Compound  Case  Functional  Remark  Average adsorption energy per adsorbate at a coverage of 2.6 nm⁻² (negative if bound) [eV]
cod/Rh(100)  1.16 nm² cell, cod: 1,5-cyclooctadiene  optB88-vdW//rev-vdW-DF2  not checked against measurements; lies above a mixture of thinner and denser layers in rev-vdW-DF2  -1.91